Calculated properties

r2SCAN+rVV10 run on Mo(110) with an adatom, added Mo atom (originally bonded to 4 Mo) carrying 2 hfac, 1.75 nm² cell (remark: a state may be metastable) finished: q_Bader(Mo) = 1.29 e, total ligand charge by Bader partitioning = -4.40 e, outward displacement of the Mo atom = 0.22 Å, shortest bond length between the Mo atom and the surface = 2.57 Å, number of remaining Mo–surface bonds = 2
r2SCAN meta-GGA run on ordered Sc0.125Al0.875N (No. 8), interstitial Mo (Mo_i), an ordered alloy (remark: this charge state isn't settled) finished: Bader charge on Mo for defect charge state q = +4 = 1.53 e